Simulation summary

[BEEF-vdW] Nb₆Ni₇, (10-11) surface slab, about 8 Å thick, with titanium in place of the outermost niobium: work function = 4.29 eV
[GGA-PBEsol] SrPb₂Te₂Se [C2]: energy of mixing from SrPb2Te3 and SrPb2Se3 in the Immm structure = 13.33 meV/atom
[r²SCAN] Ce₅Si₃ [I4/mcm]: largest spin moment on one atom = 1.024 μB
[HSE] SrIrGe3 [I4mm], (100) surface, 13.3 Å film: density of states within about 0.2 eV of the Fermi level = 0.345 states/eV per atom
[PET-OMat-S (machine-learned potential)] Ba2MgAu6Si [R-3m], Ag substituting for Au, 1 in 18: substitution energy = 0.59 eV
[r²SCAN] (100) YPd₂Ga surface [Pnma], thickness t = 10.9 Å: density of states within about 0.2 eV of the Fermi level = 0.578 states/eV per atom
[GGA-PBEsol] Rh₂Pd₃ [R-3m]: lowest optical phonon at the zone centre (negative if imaginary) = 62.55 cm⁻¹
[r²SCAN] Ge₂PtSe₂Te₂, Ga at the Ge position in a sheet, substitution level 1/10 (remark: doubtful): work function = 5.70 eV